{"compound": "PtPdSi4", "space_group": "No. 123", "method": "DFT (PBEsol)", "formation energy [eV/atom]": -0.4}
{"compound": "InZn2", "space_group": "No. 139", "method": "HSE06 hybrid DFT", "remark": "doubtful: it includes the strain energy of another functional's geometry", "formation energy [eV/atom]": 0.1}
{"compound": "TaFeRh2", "space_group": "No. 123", "method": "r2SCAN meta-GGA", "remark": "doubtful", "formation energy [eV/atom]": -0.5}
{"compound": "TaZr2S6", "space_group": "No. 164", "method": "HSE06+D3(BJ)", "formation energy [eV/atom]": -1.6}
{"compound": "Y3RuNi2", "space_group": "No. 123", "method": "HSE06 hybrid DFT", "formation energy [eV/atom]": -0.4}
{"compound": "NbPd2Al", "space_group": "No. 123", "method": "DFT (PBEsol)", "formation energy [eV/atom]": -0.6}
{"compound": "dizirconium silicide", "space_group": "No. 194", "method": "r2SCAN meta-GGA", "formation energy [eV/atom]": -0.6, "lab value": "Zr2Si (I4/mcm): formation enthalpy -210 kJ/mol (298 K)"}
{"compound": "Rb2K2BeP2", "space_group": "No. 160", "method": "PET-OMat-S (machine-learned potential)", "formation energy [eV/atom]": -0.4}
{"compound": "chalcopyrite ZnGeSb2", "method": "LAK", "remark": "doubtful: it includes the strain energy of another functional's geometry", "formation energy [eV/atom]": -0.1}
{"compound": "scandium arsenate", "space_group": "No. 88", "method": "r2SCAN meta-GGA", "formation energy [eV/atom]": -2.5}
{"compound": "Gd3MoO6", "space_group": "No. 148", "method": "DFT (PBEsol)", "remark": "doubtful", "formation energy [eV/atom]": -3.0}
{"compound": "La3Zn2Ga", "space_group": "No. 65", "method": "HSE06 hybrid DFT", "formation energy [eV/atom]": -0.4}
{"compound": "Sr3S2Se", "space_group": "No. 164", "method": "DFT (PBEsol)", "formation energy [eV/atom]": -2.2}
{"compound": "RbAlIn2I6", "space_group": "No. 146", "method": "HSE06 hybrid DFT", "formation energy [eV/atom]": -0.9}
{"compound": "La3CoSn", "space_group": "No. 221", "method": "DFT (PBEsol)", "formation energy [eV/atom]": -0.4}
{"compound": "ordered Hf0.6Ti0.4S0.2Se1.8", "space_group": "No. 156", "method": "vdW-DF2", "formation energy [eV/atom]": -1.3}